Computed values

Task: estimate the DFT (PBEsol) result for KNbS2 (space group No. 187) (remark: without LO-TO splitting).
Answer: highest-frequency Γ mode without LO–TO splitting 412 cm-1

Q: What does PET-MAD-S 1.6 (machine-learned potential) give for Ba3Lu2O7 (space group I4/mmm) (remark: without LO-TO splitting)?
A: The highest-frequency Γ mode without LO–TO splitting is 555 cm-1.

Task: estimate the DFT (PBEsol) result for ZrAl3 (zirconium trialuminide) (space group No. 221) (at 12 GPa) (remark: without LO-TO splitting).
Answer: highest-frequency Γ mode without LO–TO splitting 382 cm-1

Task: estimate the DFT (PBEsol) result for Ta2ZnC (space group No. 166) (remark: without LO-TO splitting).
Answer: highest-frequency Γ mode without LO–TO splitting 695 cm-1

Q: What does DFT (PBEsol) give for Sr2GaNbO6 (space group No. 87) (remark: without LO-TO splitting)?
A: The highest-frequency Γ mode without LO–TO splitting is 817 cm-1.

Q: What does PET-OMat-S (machine-learned potential) give for HfNbPd (space group No. 129) (remark: without LO-TO splitting)?
A: The highest-frequency Γ mode without LO–TO splitting is 206 cm-1.

Q: What does PET-MAD-S 1.6+D3(BJ) (machine-learned potential) give for Li2HgSiS2Se2 (space group Fmm2) (remark: without LO-TO splitting)?
A: The highest-frequency Γ mode without LO–TO splitting is 495 cm-1.

Task: estimate the r2SCAN meta-GGA result for CaPt3B (space group No. 99) (remark: without LO-TO splitting).
Answer: highest-frequency Γ mode without LO–TO splitting 609 cm-1

Task: estimate the rVV10 result for InSbSSe2 (space group P3m1) (+1.5% shear strain between [11-20] and [1-100]) (remark: without LO-TO splitting).
Answer: highest-frequency Γ mode without LO–TO splitting 208 cm-1

Q: What does HSE06+D3(BJ) give for Pt2S3Te (space group P3m1) (-1.5% biaxial strain in the (0001) plane) (remark: doubtful: it relaxed to a cell whose proportions differ from the given one's by over 8%; without LO-TO splitting)?
A: The highest-frequency Γ mode without LO–TO splitting is 358 cm-1.

Task: estimate the PET-OMat-S (machine-learned potential) result for YCu2Al3 (space group No. 191) (remark: without LO-TO splitting).
Answer: highest-frequency Γ mode without LO–TO splitting 437 cm-1

Task: estimate the DFT (PBEsol) result for Cs2PdSe2 (space group Immm) (remark: without LO-TO splitting).
Answer: highest-frequency Γ mode without LO–TO splitting 233 cm-1

Q: What does optB88-vdW give for GaCl (gallium(I) chloride) (space group No. 63) (+1.6% uniaxial strain along [001]) (remark: doubtful: the pseudopotential, basis or grid may have caused an error; without LO-TO splitting)?
A: The highest-frequency Γ mode without LO–TO splitting is 307 cm-1.

Q: What does r2SCAN meta-GGA give for AgCuAl2Te4 (space group I-42m) (remark: without LO-TO splitting)?
A: The highest-frequency Γ mode without LO–TO splitting is 340 cm-1.

Q: What does r2SCAN meta-GGA give for NiSbO2 (space group C2221) (+3% uniaxial strain along [100]) (remark: without LO-TO splitting)?
A: The highest-frequency Γ mode without LO–TO splitting is 566 cm-1.

Task: estimate the DFT (PBEsol) result for CsRb2P (space group No. 225) (remark: without LO-TO splitting).
Answer: highest-frequency Γ mode without LO–TO splitting 107 cm-1